Crystal & Symmetry & System & Theory & Density of states N(E) averaged over approximately E$_{F}$ ± 0.2 eV [states/eV per atom] \\
\hline
MoP2 & Cmc21 & (010) surface, 11.2 Å film & r²SCAN & 0.219 \\